Calculations on the (010) surface of PtNiCu3 (Imm2) (3.5 Å film) with HSE06 (remark: doubtful: it includes the strain energy of another functional's geometry) yield a surface energy γ of 1.3 J/m².
With PBEsol, we obtain for the (001) facet of monoclinic Ba2Mg2ScBi4 (C2/m) (7.2 Å thick film) a surface energy γ of 0.5 J/m².
With PBEsol, we obtain for the (11-20) facet of trigonal Co5Pd3 (P3m1) (6.5 Å thick film) a surface energy γ of 2.3 J/m².
Calculations on the (110) facet of tetragonal V4Fe5Al (P4/mmm) (6.0 Å thick film) with PBEsol yield a surface energy γ of 2.7 J/m².
With r2SCAN, we obtain for the (111) facet of cubic Rb2ZrBr6 (Fm-3m) (6.1 Å thick film) a surface energy γ of 0.1 J/m².
Calculations on the (110) facet of monoclinic Ca4PdIn (C2/c) (14.5 Å thick film) with PBEsol yield a surface energy γ of 0.7 J/m².
With PET-MAD-S 1.6 (machine-learned potential), we obtain for the (100) facet of stannite Cu2CdGeSe4 (14.3 Å thick film) a surface energy γ of 0.7 J/m².
With AM05, we obtain for the (110) facet of orthorhombic RbNbS3 (Cmc21) (12.2 Å thick film) (remark: doubtful: it includes the strain energy of another functional's geometry) a surface energy γ of 0.1 J/m².